First-principles data

rev-vdW-DF2//r2SCAN+rVV10 predicts that the reaction MoO2Br* + H2 → MoHO2* + HBr on amorphous SiO₂ surface of 4.1 OH/nm² carrying the O-MoO₂Br* product of the MoO₂Br₂ step O-H* + MoO₂Br₂ → O-MoO₂Br* + HBr (supercell area of 1.45 nm²) (remark: not checked against measurements; one patch of a glass that a learned potential made; the reference surface relaxed to a lower form; the slab has a lower form) has a ΔE, separated reactants → adsorbed products of 1.09 eV, an energy of the separated products relative to the separated reactants of 1.38 eV and a desorption energy of the gaseous by-product of 0.30 eV. transition-state theory on r2SCAN+rVV10 predicts that tricarbonyl(2,3-dimethylbutadiene)ruthenium adsorbed on a full inhibitor layer of acetylacetone (enol) (bound by Hacac → C5H7O2* + ½ H2; 2.7 per nm²) on pristine Cu(111) (supercell area of 1.48 nm²) (remark: not checked against measurements; the inhibitors move aside, over an unknown barrier; with estimated vibrations) has a log10(k_des/s⁻¹) for molecular desorption at 150 °C of 12.5. HSE06 on r2SCAN geometries predicts that a Zn atom (bonded to 4 O; 3.39 Å from the defect) at an O vacancy (charge 0; the missing O was bonded to 2 Ga and 1 Zn; nearest metals Ga at 1.3 Å, Zn at 1.9 Å, Ga at 2.5 Å, Ga at 3.1 Å and Zn at 3.4 Å) in InGaZnO₄ with an amorphous structure (remark: such values missed their lab check; a learned potential made the glass) has a ⁶⁷Zn NMR quadrupolar coupling parameter C_Q of -18.2 MHz. r2SCAN+rVV10 predicts that MoO2Cl2 adsorbed on a full inhibitor layer of (dimethylamino)trimethylsilane (bound by SiMe3(NMe2) + H* → SiC3H9* + C2H7N; 3.9 per nm²), less one molecule per cell, on amorphous Ta2O5 with 4.7 OH per nm² (1.27 nm² cell) (remark: not checked against measurements; one patch of a glass that a learned potential made; the slab has a lower form) has a molecular adsorption energy, E(surface + molecule) − E(surface) − E(molecule) of -0.81 eV. HSE06 on r2SCAN+rVV10 geometries predicts that tetragonal (P42/nmc) ZrO2 with Er on 6.25% of the cation sites and compensating vacancies on 1.56% of the O sites (clamped to the polar phase's (111) plane at -2% biaxial strain, in its own lowest orientation, one quasi-random Zr30Er2O63 cell) (remark: not checked against measurements; 4f levels left out) has a computed band gap Eg (counting any defect levels) of 5.65 eV. rev-vdW-DF2//PBE0-D3(BJ) gives the gas-phase reaction Si(CH3)3(OC(CF3)(CHC(CF3)(O))) → Si(CH2)(CH3)(OC(CF3)(CHC(CF3)(O))) + CH4 (remark: the same calculation in ωB97M-V missed its lab check on main-group barriers) a single-step activation enthalpy at 298 K of 304.9 kJ/mol. r2SCAN meta-GGA predicts that an In atom (bonded to 5 O at 2.05 to 2.23 Å) in amorphous InGaZnO_x (In/Ga/Zn molar ratio 4/1/1) (pristine structure from quench run 3) (remark: such values missed their lab check, which had only other elements; a learned potential made the glass; the sign means little, as η is near 1) has a ¹¹⁵In nuclear quadrupole coupling constant (C_Q) of 209 MHz and an electric field gradient asymmetry parameter of 0.97. r2SCAN+rVV10//rev-vdW-DF2 gives SiClF₂(a) → SiClF(a) + F(a) on the Si-terminated (112) face of the tetragonal polymorph of WSi₂ (remark: not checked against measurements) a ΔEr (each adsorbed species calculated separately) of -0.24 eV. r2SCAN meta-GGA gives an O vacancy (charge +1; the missing O was bonded to 1 In, 1 Ga and 1 Zn; nearest metals Ga at 2.0 Å, Zn at 2.0 Å, In at 2.9 Å, Ga at 3.1 Å and Ga at 3.2 Å) in amorphous In-Ga-Zn oxide (In:Ga:Zn = 1:2:1) (remark: not checked against measurements; a learned potential made the glass; this form is never the stable one in HSE06) an rms EPR linewidth ΔB_rms (whole pattern, In, Ga and H hyperfine structure) of 72.5 mT, a root-mean-square width of the entire electron spin resonance spectrum arising from indium, gallium and hydrogen hyperfine interactions (neglecting the nucleus that broadens it most) of 11.8 mT and a spin participation ratio (as a fraction of a cell of about 170 atoms) of 0.036. r2SCAN+rVV10 gives an isolated ZnO(101̄0) slab of 6 cation planes built from the P6_3mc wurtzite phase (clean film held at -2% biaxial lattice strain) (remark: not checked against measurements; the k-mesh can miss a band edge) an E_vac − E_CBM(bulk) averaged over both faces of 5.08 eV. HSE06 on r2SCAN geometries predicts that the intrinsic SF on (111) in cubic SiC (F4̄3m) (with a periodicity of 50 Å) (remark: a shift away from the gap comes only from the repetition; not converged with the faults' spacing) has a computed narrowing of the energy gap Eg of 0.036 eV, a valence band maximum relative to that of the perfect crystal of 0.064 eV and a CBM shift relative to the perfect crystal of 0.028 eV. r2SCAN-D4//ωB97X-D3(BJ) predicts that the gas-phase ion-pair formation e⁻ + Se(OMe) → Se⁻ + OCH3⁺ (rearranged) + e⁻ (remark: not checked against measurements) has a thermodynamic energy threshold E_thr at 0 K of 7.72 eV. HSE06 hybrid DFT gives a V_O–2H complex near the a-Al₂O₃/bixbyite In₂O₃(001) interface (in the amorphous Al₂O₃, 5.2 Å away from interface 1) (remark: one site in one model) a total spin magnetization in charge state +2 of 0.00 μ_B. a collision-limit estimate on CCSD(T)//PBE0-D3(BJ) with Lindemann falloff gives the gas-phase reaction Cu(P(CH3)3)(acac) → Cu(acac) + P(CH3)3 (acac: acetylacetonate) (remark: not checked against measurements) a log10(k_max / s⁻¹) at 300 °C in 100 Pa N₂, with k_max an upper bound on the rate constant of 1.8. CCSD(T)//ωB97X-D3(BJ) predicts that the reaction BF(OH)(g) → BF(g) + OH(g) (remark: not checked against measurements) has a bond dissociation energy at 0 K of 3.90 eV. r2SCAN+rVV10 gives MoCl₅ on θ = 0.25 ML O (fcc hollows, 2×2) on Ir(111) (non-dissociative adsorption, θ = 0.98 nm⁻²) (remark: at best metastable, as a reacted form is lower in r2SCAN+rVV10; a bond of the surface opens) a sum of the net atomic Bader charges over the adsorbate of -0.02 e, an adsorbate-induced work function change of 0.67 eV and an adsorbate spin magnetic moment from Hirshfeld partitioning (absolute value) of 0.84 μ_B. optB88-vdW//rev-vdW-DF2 gives on Ru(101̄5), the step SiH₂OC(CH₃)(CHC(CH₃)(O))(a) → acac(a) + SiH₂(a) (acac: acetylacetonate) (remark: not checked against measurements) a ΔEr (each adsorbed species calculated separately) of -0.10 eV. HSE06 hybrid DFT gives a regular Si-Si bond with added 2 H near the interface of SiO2 on Si(001) (model 2) (1.9 angstroms inside the silicon from interface 1) (remark: one site in one model; the defect moves or rebonds away from this site; not checked against measurements) a passivation energy gain relative to 2 free H atoms (positive = bound), for charge 0 both with and without the added atoms of 4.61 eV, a binding energy (positive if bound) relative to 2 free H atoms (Fermi level at the VBM of Si) of 4.61 eV, a binding energy (positive if bound) relative to 2 free H atoms (Fermi level at mid-gap of Si) of 4.61 eV and a binding energy (positive if bound) relative to 2 free H atoms (Fermi level at the CBM of Si) of 4.61 eV. HSE06 on r2SCAN geometries gives Hf-doped ZnO (P63mc, 6.25% of Zn sites substituted, 2.6×10²¹ cm⁻³) (neutral dopants on a regular lattice, r2SCAN cell of the dopant-free crystal, SOC off) (remark: not checked against measurements) a number of free electrons per dopant atom of 2 and a computed bandgap of the undoped material of 2.514 eV. HSE06 hybrid DFT predicts that a P interstitial (Pᵢ) in cubic Sc₂O₃ (remark: a lower state may be missing; an unsure finite-size correction; the host's gap may be too narrow; this method missed its lab check) has a (3+/5+) defect level above the top of the valence band of 2.52 eV and a (3+/5+) defect level below the bottom of the conduction band of 3.19 eV. ωB97M-V without VV10//ωB97X-D3(BJ) predicts that gaseous SiH(NsBu2) (name: (di-sec-butylamido)hydridosilicon) (remark: not checked against measurements) has a mean static electronic polarizability volume α′ of 20.8 Å3. r2SCAN molecular dynamics gives the recoil ejection of H from the surface of Si(100)-(2×1), with one OH and one H on each dimer, and every OH on the same side of the row (kick along the outward normal to the H atom, which has 1 H-O bond to the surface and is outermost, 1.18 nm² cell at 0 K) (remark: not checked against measurements) an estimated kinetic energy remaining in the outward motion of H once free of the surface, given a recoil of 5.482 eV of 0.15 eV and an estimated kinetic energy remaining in the outward motion of H once free of the surface, given a recoil of 6.719 eV of 1.62 eV. a collision-limit estimate on CCSD(T)//PBE0-D3(BJ) gives the gas-phase reaction [Pb(OMe)2]2 → 2 Pb(OMe)2 (remark: not checked against measurements) a log10 of an upper bound on the high-pressure rate constant in s⁻¹ at 200 °C of 0.0, a log10 of an upper bound on the high-pressure rate constant in s⁻¹ at 300 °C of 3.4 and a log10 of an upper bound on the high-pressure rate constant in s⁻¹ at 400 °C of 5.8. RPBE gives a W vacancy (V_W) in body-centered cubic W (remark: the same calculation in PBEsol missed its lab check) a principal value of the isotropic elastic dipole tensor, P (positive = expansive) of -10.6 eV. CCSD(T)//ωB97X-D3(BJ) predicts that the gas-phase dissociation TaCl3(OH) → TaCl2(OH) + Cl (remark: not checked against measurements; a ground state's spin is unsure) has a bond dissociation energy at 0 K of 4.18 eV. ωB97X-D3(BJ) gives the transition state for the gas-phase abstraction reaction IrH(CO)₄ + CH₃ → Ir(CO)₄ + CH₄ (on the S = 1/2 spin surface) a magnitude of the imaginary vibrational frequency of 219 cm-1, a Σq_Hirshfeld (atoms of reactant 1) of -0.02 e and a fragment spin population of reactant 1 of 0.19. rev-vdW-DF2 gives Co(CH₂CHCH₂)(CO)* dissociation to Co(CO)* + CH₂CHCH₂* on Si-precovered CoSi(100) (Co/Si termination, 12.8 Si adatoms nm⁻²) (A = 1.17 nm²) (remark: this method missed its lab check on clean surfaces' barriers; the surface itself rearranges; the layer rearranges into a higher form than its reference, and a lower one may exist) an Ea from the adsorbed reactant of 0.96 eV, an activation barrier for the back reaction starting from separately adsorbed products of 1.70 eV and a transition-state energy relative to that on the clean surface, both referenced to the gas phase of 0.26 eV. HSE06-D3(BJ)//r2SCAN+rVV10 gives the reaction Sn* + Hhfac(g) → Sn(hfac)* + H* (on O) at a top Sn atom (originally bonded to 5 O) on bare rutile SnO2(110) (1.29 nm² cell) (remark: not checked against measurements; sensitive to the slab's thickness) a reaction energy of ligand uptake of -3.05 eV. r2SCAN+rVV10 predicts that the reaction Si-O + NH3 → Si-NH2 + H-O of one molecule with one Si-O bond in amorphous-phase Si₄O₅N₂ (molecule alongside, prior to cleavage of one 1.65 Å bond selected for a low saddle-point energy, between the attacked Si (bonded to 2 O, 2 N) and the leaving O (bonded to 2 Si, bond angle 91°)) (remark: a learned potential made the glass) has a Bader atomic charge Q of the attacked silicon centre of 3.17 e, a QTAIM charge of the leaving O atom of -1.62 e, a Bader charge of the nitrogen from the molecule of -1.44 e and a Bader charge on the transferred H atom of 0.44 e. PBE0-D3(BJ)//ωB97X-D3(BJ) gives the gas-phase dissociative electron attachment e⁻ + iPrOH → CH3CHOH + CH3⁻ (parent molecule: isopropanol) (remark: not checked against measurements) a thermodynamic energy threshold E_thr at 0 K of 3.58 eV. B2GP-PLYP-D3(BJ)//ωB97X-D3(BJ) predicts that the gas-phase ion-pair formation e⁻ + Mo(SiMe3)F5 → MoF5⁻ + SiMe3⁺ + e⁻ (remark: not checked against measurements; the neutral has a lower form) has a thermodynamic energy threshold E_thr at 0 K of 4.46 eV. HSE06 on r2SCAN geometries predicts that an O atom (bonded to 4 Zn at 1.90 to 2.03 Å) in amorphous Ga-Zn oxide (Ga:Zn = 1:5) (defect-free, quenched sample 1) (remark: such values missed their lab check; a learned potential made the glass; the sign means little, as η is near 1) has a ¹⁷O quadrupole coupling C_Q (eQV_zz/h) of -1.84 MHz.